Simulation summary

## the reaction RhCp(CO)2* → Rh(CO)2* + (Cp)* on Rh(111) precovered with 3.8 NH per nm², 1.57 nm² cell
rev-vdW-DF2 results
remark: DFT didn't follow the whole path
Rh-C bond length in the transition state (breaking bond): 2.49 angstrom
absolute value of the transition-state imaginary frequency, frozen slab: 134 cm-1
net charge on the adsorbate at the saddle point (Bader partitioning): -0.57 e
ΔE_ZPE‡ for the forward reaction: -0.12 eV